With r²SCAN with semicore states, we obtain for an O atom (bonded to 3 Ga at 1.87 to 1.98 Å) in amorphous Ga-Zn mixed oxide with a molar Ga-to-Zn ratio of 5:1 (pristine, quenched model 1) (remark: such values missed their lab check; a learned potential made the glass) a quadrupole coupling C_Q of ¹⁷O of 3.75 MHz.
Calculations on an O atom (bonded to 4 In at 2.12 to 2.52 Å) in amorphous In-Zn oxide (In:Zn = 5:1) (defect-free, quenched sample 1) with HSE06 on r²SCAN geometries (remark: such values missed their lab check; a learned potential made the glass) yield a quadrupole coupling C_Q of ¹⁷O of -2.10 MHz.
Calculations on an O atom (bonded to 3 Ga; 3.60 Å from the defect) at interstitial H (charge +1; as a hydroxyl; nearest metals Ga at 2.4 Å, Ga at 2.5 Å, Ga at 2.8 Å, Ga at 3.3 Å and Ga at 3.3 Å) in amorphous Ga₂O₃ (a-Ga₂O₃) with HSE06 on r²SCAN geometries (remark: such values missed their lab check; a learned potential made the glass; includes a lasting rearrangement of the glass) yield a quadrupole coupling C_Q of ¹⁷O of 5.57 MHz.
Calculations on an O atom (bonded to 1 In, 1 Ga and 2 Zn; 2.97 Å from the defect) at interstitial H (charge -1; as H on metal; nearest metals Ga at 1.7 Å, Zn at 1.7 Å, Ga at 3.0 Å, In at 3.3 Å and Ga at 3.4 Å) in amorphous InGaZnO₄ (a-InGaZnO₄) with LAK on r²SCAN geometries (remark: such values missed their lab check; a learned potential made the glass; the structure isn't a minimum in HSE06; usually not the lowest form at this charge) yield a quadrupole coupling C_Q of ¹⁷O of -2.82 MHz.
With HSE06 on r²SCAN geometries, we obtain for an O atom (bonded to 4 In; 2.93 Å from the defect) at an O vacancy (charge 0; the missing O was bonded to 3 In and 1 Ga; nearest metals Ga at 1.8 Å, In at 1.8 Å, In at 2.2 Å, In at 2.5 Å and Ga at 3.3 Å) in amorphous In-Ga mixed oxide with a molar In-to-Ga ratio of 1:1 (remark: such values missed their lab check; a learned potential made the glass) a quadrupole coupling C_Q of ¹⁷O of -3.12 MHz.
With HSE06 on r²SCAN geometries, we obtain for an O atom (bonded to 1 In, 1 Ga and 1 Zn; 3.36 Å from the defect) at an O vacancy holding two H (charge +2; as one H on metal and a hydroxyl; the missing O was bonded to 1 In and 2 Zn; nearest metals Zn at 1.9 Å, In at 2.2 Å, Zn at 2.4 Å, In at 3.1 Å and Zn at 3.6 Å) in amorphous In-Ga-Zn-O (In:Ga:Zn = 2:1:3) (remark: such values missed their lab check; a learned potential made the glass) a quadrupole coupling C_Q of ¹⁷O of 4.86 MHz.
With HSE06 on r²SCAN geometries, we obtain for an O atom (bonded to 2 In and 2 Zn; 2.95 Å from the defect) at interstitial H (charge -1; as H on metal; nearest metals Zn at 1.7 Å, Zn at 1.7 Å, Ga at 2.6 Å, Zn at 2.7 Å and Ga at 3.0 Å) in amorphous In-Ga-Zn oxide (In:Ga:Zn = 1:3:6) (remark: such values missed their lab check; a learned potential made the glass; usually not the lowest form at this charge) a quadrupole coupling C_Q of ¹⁷O of 2.73 MHz.
Calculations on an O atom (bonded to 2 Ga and 1 Zn; 3.51 Å from the defect) at interstitial H (charge -1; as a hydroxyl; nearest metals Ga at 2.4 Å, Zn at 2.6 Å, In at 2.8 Å, In at 2.9 Å and Ga at 3.2 Å) in amorphous In-Ga-Zn oxide (In:Ga:Zn = 1:4:1) with r2SCAN (remark: such values missed their lab check; a learned potential made the glass; metals trap two of the electrons, and in HSE06 such forms are almost never as stable as charge +1) yield a quadrupole coupling C_Q of ¹⁷O of 5.96 MHz and a field-gradient asymmetry η of 0.22.
Calculations on an O atom (bonded to 4 In; 3.31 Å from the defect) at interstitial H (charge -1; as a hydroxyl; nearest metals In at 2.3 Å, In at 2.7 Å, Zn at 2.8 Å, In at 2.8 Å and Zn at 3.0 Å) in amorphous In-Zn mixed oxide with a molar In-to-Zn ratio of 1:1 with r2SCAN (remark: such values missed their lab check; a learned potential made the glass; it may ionize in a larger cell; metals trap two of the electrons, and in HSE06 such forms are almost never as stable as charge +1; includes a lasting rearrangement of the glass) yield a quadrupole coupling C_Q of ¹⁷O of -1.50 MHz and a field-gradient asymmetry η of 0.88.
With LAK on r²SCAN geometries, we obtain for an O atom (bonded to 1 In and 3 Zn at 1.96 to 2.35 Å) in amorphous In-Ga-Zn-O (In:Ga:Zn = 4:1:1) (pristine, quenched model 3) (remark: such values missed their lab check; a learned potential made the glass) a quadrupole coupling C_Q of ¹⁷O of 1.64 MHz.
With r2SCAN, we obtain for an O atom (bonded to 1 Ga and 3 Zn; 3.83 Å from the defect) at interstitial H (charge +1; as a hydroxyl; nearest metals Ga at 2.4 Å, Zn at 2.4 Å, Zn at 2.4 Å, Zn at 2.7 Å and Zn at 2.9 Å) in amorphous Ga-Zn mixed oxide with a molar Ga-to-Zn ratio of 1:2 (remark: such values missed their lab check; a learned potential made the glass; includes a lasting rearrangement of the glass) a quadrupole coupling C_Q of ¹⁷O of -2.89 MHz and a field-gradient asymmetry η of 0.55.
Calculations on an O atom (bonded to 3 In and 1 Zn at 1.90 to 2.29 Å) in amorphous In-Ga-Zn-O (In:Ga:Zn = 5:1:3) (pristine, quenched model 2) with r2SCAN (remark: such values missed their lab check; a learned potential made the glass; the sign means little, as η is near 1) yield a quadrupole coupling C_Q of ¹⁷O of 2.18 MHz and a field-gradient asymmetry η of 0.94.